[r2SCAN] rhombohedral IGZO in #160, +1.5% uniaxial strain parallel to [11̄00]: energy relative to the unstrained cell = 1.355 meV/atom, uniaxial stress, positive in tension = 2.494 GPa
[PET-MAD-S 1.6+D3(BJ) (machine-learned potential)] tetragonal beryllium oxide in #87, +3% biaxial strain parallel to (001): energy relative to the unstrained cell = 17.08 meV/atom, mean in-plane stress, positive in tension = 11.16 GPa